Calculated properties

With r²SCAN, we obtain for an O atom (bonded to 2 In and 1 Ga; 2.86 Å from the defect) at an O vacancy (charge +2; the missing O was bonded to 2 In and 1 Ga; nearest metals Ga at 2.1 Å, In at 2.5 Å, In at 2.5 Å, Ga at 2.6 Å and Ga at 3.3 Å) in amorphous-phase InGaZnO4 (remark: not checked against measurements; a learned potential made the glass; without the cell's charged background, about 0.2 eV higher per unit of positive charge; with the core hole its sign may differ) an initial-state O 1s binding-energy shift (relative to its element's mean in the defect-free film) of 0.05 eV and an initial-state O 1s binding-energy shift (relative to the same atom without the defect) of 0.20 eV.

With RPBE//rev-vdW-DF2, we obtain for CHCHC* → CHCC* + H* on the Sc/Si-terminated ScSi(010) surface (lattice constants c < a < b) an activation barrier from the adsorbed reactant of 1.73 eV.

Calculations on one S adatom on the Se-terminated face of free-standing Janus WSSe monolayer (2H phase) with rev-vdW-DF2 (remark: the same atoms are lower as another defect; not checked against measurements) yield a formation energy when neutral (from α-S) of 1.44 eV.

With r2SCAN+rVV10, we obtain for Cl-adsorbed Cu(111) (θ = 13.7 Cl/nm², initially adsorbate-free surface) (0.66 nm² surface cell) (remark: a rebuilt layer, which a real surface needn't reach; from a provisional projection) a mean ICOHP of the intact back bonds to Cu before the modification (lifted surface Cu bonded to 4 Cl of the added atoms) of -0.92 eV and a mean ICOHP of the intact back bonds to Cu after the modification (lifted surface Cu bonded to 4 Cl of the added atoms) of -0.42 eV.